{"formula": "Al", "sg": "Fm-3m", "case": "dissolved Ni", "xc": "RPBE on r²SCAN geometries", "remark": "the same calculation in r2SCAN missed its lab check on differences between solutes", "equilibrium activation enthalpy of vacancy-assisted diffusion, with its most stable site as the zero of energy [eV]": 1.41}